Simulation summary

## LaNi2Al5 in Immm
r2SCAN results
net magnetic moment μ: 0.00 μ_B/atom

## ZnAl2SiO6 in Cmce
r2SCAN results
net magnetic moment μ: 0.00 μ_B/atom

## TiAu6 in I4/mmm
r2SCAN results
net magnetic moment μ: 0.00 μ_B/atom

## ScNbCu2Al2 in I-42d
r2SCAN results
net magnetic moment μ: 0.00 μ_B/atom

## WBi3 in P-3m1
r2SCAN+rVV10 results
net magnetic moment μ: 0.00 μ_B/atom

## Ga3AlO3 in C2/m
r2SCAN results
net magnetic moment μ: 0.00 μ_B/atom

## CuAuSe in C2/c
r2SCAN+rVV10 results
net magnetic moment μ: 0.00 μ_B/atom

## TiRh4Al3 in P4/mmm
r2SCAN results
net magnetic moment μ: 0.00 μ_B/atom

## Co3Ni in I4/mmm
r2SCAN results
net magnetic moment μ: 1.56 μ_B/atom

## Sc2GaB2 in P4/mbm
r2SCAN results
net magnetic moment μ: 0.00 μ_B/atom

## Ni2GeTe5 in P-3m1
r2SCAN+rVV10 results
net magnetic moment μ: 0.00 μ_B/atom

## CoCrZrO5 in P21/c
r2SCAN+U results
remark: the magnetic order is undecided
net magnetic moment μ: 0.38 μ_B/atom